DFT results

Compound, Space group, Method, Result
MnGeTe2, I41/amd, "r2SCAN+rVV10, averaged at 300 K", average hole effective mass 0.23 m_e
PdAu2, "Cmcm, #63", PBEsol, λ⟨ω²⟩ 17 meV²; ω_log 12.3 meV
ThReAl, "Imma, #74", r2SCAN+rVV10, cell volume per atom 19.8 Å^3/atom
Heusler Cu2TiAl, -, "phonons alone in PBEsol, at 300 K", 300 K mean free path of conduction electrons 7.0 nm
Ti3As, Pm-3n, r²SCAN, cell volume per atom 15.9 Å^3/atom
LiNbMoO6, "R3, #146", r²SCAN, calculated density 4.57 g cm⁻³; cohesive energy per atom 5.85 eV/atom
Ba2Bi2O2Se3, C2/m, r²SCAN, static dielectric constant 48.3
Cs2KRhF6, "Fm-3m, #225", r2SCAN+rVV10, ΔEf -2.71 eV/atom